Computed values

the bond-breaking step BH3* → BH2* + H* on oxygen-precovered molybdenum (110), 8.0 O nm⁻² (in-plane cell area 1.12 nm²) was studied in RPBE//rev-vdW-DF2 (remark: any barrier to entering the layer is left out), where its transition-state energy relative to the gas-phase reactant equals -1.21 eV.